First-principles data

cubic Ag3Sn intermetallic in Fm-3m by DFT-PBEsol -> average DOS within approximately ±0.2 eV of the Fermi level 0.220 states/eV per atom, average vF 11.73 10⁵ m/s, second-order elastic constant C11 94.14 GPa, second-order elastic constant C12 99.22 GPa, second-order elastic constant C44 48.91 GPa